CuAu-I Ga₀.₅Al₀.₅As / DFT-r2SCAN / shear modulus (Hill average) 46.14 GPa / Young's modulus (Hill average) 114.7 GPa / Poisson's ratio (Hill average) 0.242 / longitudinal speed of sound in a polycrystal 5.502 km/s / transverse speed of sound in a polycrystal 3.208 km/s / elastic Debye temperature 373.4 K
SnSi₂Ge₃ (#44) / SevenNet-0 (machine-learned potential) / shear modulus (Hill average) 18.80 GPa / Young's modulus (Hill average) 50.74 GPa
PbSn₃O₈ (#65) / DFT-PBEsol / shear modulus (Hill average) 73.08 GPa / Young's modulus (Hill average) 192.3 GPa
InGa₅P₃As₃ (#8) / GFN1-xTB (tight binding) / shear modulus (Hill average) 33.33 GPa / Young's modulus (Hill average) 85.38 GPa / Poisson's ratio (Hill average) 0.281 / Vickers hardness (empirical estimate) 5.032 GPa
WSnTeSe₃ (#12) / PET-OMAD-S (machine-learned potential) / shear modulus (Hill average) 14.76 GPa / Young's modulus (Hill average) 37.47 GPa / highest zone-centre vibration of the computed cell 231.3 cm⁻¹ / Poisson's ratio (Hill average) 0.269 / longitudinal speed of sound in a polycrystal 2.615 km/s / transverse speed of sound in a polycrystal 1.470 km/s
carbon (#227) / SevenNet-0 (machine-learned potential) / shear modulus (Hill average) 274.3 GPa / Young's modulus (Hill average) 667.2 GPa / elastic constant C11 642.4 GPa / elastic constant C12 266.5 GPa / elastic constant C44 353.4 GPa / Poisson's ratio (Hill average) 0.216 [measured: shear modulus 535.7 GPa (diamond), Young's modulus 1200 GPa (diamond, natural diamond), C11 1076 GPa (diamond, 300 K), C12 124 GPa (diamond, single crystal, 298 K, adiabatic), C44 576 GPa (cubic, single crystal), Poisson's ratio 0.07 (diamond, indenter)]
Cd4ZnS3Se2 (R3m) / WC / shear modulus (Hill average) 16.69 GPa / Young's modulus (Hill average) 46.18 GPa / elastic constant C11 91.48 GPa / elastic constant C12 52.41 GPa
Mg2SnZnO4 (P4/mmm) / MACE-MPA-0 (machine-learned potential) / shear modulus (Hill average) 38.39 GPa / Young's modulus (Hill average) 105.4 GPa / highest zone-centre vibration of the computed cell 324.2 cm⁻¹